Simulation summary

HfSSe in R3m, 2D form, 3 layers by PBE+D3(BJ) => average nearest-neighbor distance ⟨dNN⟩ 2.598 angstrom, out-of-plane distance between the outermost atoms 15.68 angstrom, mean layer spacing 6.215 angstrom
Zr2CSn MAX phase, (11-20) surface, 5.0 Å film by GGA-PBEsol => average nearest-neighbor distance ⟨dNN⟩ 2.382 angstrom, film thickness (nucleus to nucleus) 3.190 angstrom, shortest interatomic distance 2.149 angstrom
CuSn4 in Ccce, (110) surface, 5.6 Å film by GGA-PBEsol => average nearest-neighbor distance ⟨dNN⟩ 2.662 angstrom, film thickness (nucleus to nucleus) 4.482 angstrom, shortest interatomic distance 2.642 angstrom
Ga2AlSb3 in Imm2, (010) surface, 19.5 Å film by GGA-PBEsol => average nearest-neighbor distance ⟨dNN⟩ 2.644 angstrom, film thickness (nucleus to nucleus) 17.91 angstrom, shortest interatomic distance 2.621 angstrom
4H(b)-TaSe2, 2D form, 4 layers by r²SCAN+D3(BJ) => average nearest-neighbor distance ⟨dNN⟩ 2.592 angstrom, out-of-plane distance between the outermost atoms 22.24 angstrom, mean layer spacing 6.314 angstrom
Mg2AgSn2 in I41/amd, (001) surface, 5.2 Å film by GGA-PBEsol => average nearest-neighbor distance ⟨dNN⟩ 2.803 angstrom, film thickness (nucleus to nucleus) 3.161 angstrom, shortest interatomic distance 2.785 angstrom
Ti2CN in Cmmm, (010) surface, 4.2 Å film by r²SCAN => average nearest-neighbor distance ⟨dNN⟩ 2.071 angstrom, film thickness (nucleus to nucleus) 2.230 angstrom, shortest interatomic distance 2.034 angstrom
ordered Ta0.5Nb0.5N in Imm2, (100) surface, 5.9 Å film by GGA-PBE => average nearest-neighbor distance ⟨dNN⟩ 2.116 angstrom, film thickness (nucleus to nucleus) 4.266 angstrom, shortest interatomic distance 2.051 angstrom
FeCoB2 in Amm2, (010) surface, 7.2 Å film by GGA-PBE => average nearest-neighbor distance ⟨dNN⟩ 1.939 angstrom, film thickness (nucleus to nucleus) 5.694 angstrom, shortest interatomic distance 1.767 angstrom
Ag2GeS3 in Cmc21, (100) surface, 5.8 Å film by GGA-PBEsol => average nearest-neighbor distance ⟨dNN⟩ 2.286 angstrom, film thickness (nucleus to nucleus) 3.861 angstrom, shortest interatomic distance 2.193 angstrom
TiNbSi4 in F222, (110) surface, 4.1 Å film by GGA-PBEsol => average nearest-neighbor distance ⟨dNN⟩ 2.485 angstrom, film thickness (nucleus to nucleus) 2.269 angstrom, shortest interatomic distance 2.451 angstrom
LaAgOS in P4/nmm, (100) surface, 8.1 Å film by GGA-PBEsol => average nearest-neighbor distance ⟨dNN⟩ 2.379 angstrom, film thickness (nucleus to nucleus) 6.061 angstrom, shortest interatomic distance 2.220 angstrom
NbP in I41md, (110) surface, 7.0 Å film by GGA-PBEsol => average nearest-neighbor distance ⟨dNN⟩ 2.448 angstrom, film thickness (nucleus to nucleus) 5.960 angstrom, shortest interatomic distance 2.376 angstrom
CuO, thin (101)-oriented layer, about 8 Å thick, with Se for the outermost O by GGA-PBE => average nearest-neighbor distance ⟨dNN⟩ 1.989 angstrom, out-of-plane distance between the outermost atoms 8.051 angstrom, distance from a substituent to the closest unsubstituted atom of the slab 2.271 angstrom
InI in Cmcm, (001) surface, 7.0 Å film by r²SCAN => average nearest-neighbor distance ⟨dNN⟩ 3.158 angstrom, film thickness (nucleus to nucleus) 4.655 angstrom, shortest interatomic distance 3.108 angstrom
Ru2N in R-3m, (11-20) surface, 6.9 Å film by GGA-PBE => average nearest-neighbor distance ⟨dNN⟩ 1.885 angstrom, film thickness (nucleus to nucleus) 7.615 angstrom, shortest interatomic distance 1.820 angstrom
AlGa2As3 in P3m1, (11-20) surface, 8.0 Å film by r²SCAN => average nearest-neighbor distance ⟨dNN⟩ 2.433 angstrom, film thickness (nucleus to nucleus) 6.509 angstrom, shortest interatomic distance 2.419 angstrom
SnGeS2Se2 in Pm, 2D form, 1 layer by PBE+D3(BJ) => average nearest-neighbor distance ⟨dNN⟩ 2.520 angstrom, out-of-plane distance between the outermost atoms 3.031 angstrom, a-axis lattice constant 3.625 angstrom, lattice constant b 6.283 angstrom
ScGaAlN3 in Imm2, (010) surface, 6.6 Å film by GGA-PBE => average nearest-neighbor distance ⟨dNN⟩ 2.088 angstrom, film thickness (nucleus to nucleus) 4.447 angstrom, shortest interatomic distance 2.042 angstrom
ordered Sc0.75In0.25N in C2/m, (010) surface, 6.4 Å film by GGA-PBEsol => average nearest-neighbor distance ⟨dNN⟩ 2.081 angstrom, film thickness (nucleus to nucleus) 4.773 angstrom, shortest interatomic distance 2.034 angstrom
TaMoCN in P3m1, (11-20) surface, 8.8 Å film by GGA-PBE => average nearest-neighbor distance ⟨dNN⟩ 2.110 angstrom, film thickness (nucleus to nucleus) 7.164 angstrom, shortest interatomic distance 2.041 angstrom
KNaAu2 in P4/mmm, (110) surface, 8.0 Å film by GGA-PBE => average nearest-neighbor distance ⟨dNN⟩ 3.123 angstrom, film thickness (nucleus to nucleus) 5.763 angstrom, shortest interatomic distance 2.996 angstrom
half-Heusler ScPdSb, (110) surface, 4.4 Å film by GGA-PBEsol => average nearest-neighbor distance ⟨dNN⟩ 2.577 angstrom, film thickness (nucleus to nucleus) 2.451 angstrom, shortest interatomic distance 2.499 angstrom
LiSc in P4/nmm, (100) surface, 4.8 Å film by GGA-PBEsol => average nearest-neighbor distance ⟨dNN⟩ 2.951 angstrom, film thickness (nucleus to nucleus) 4.479 angstrom, shortest interatomic distance 2.740 angstrom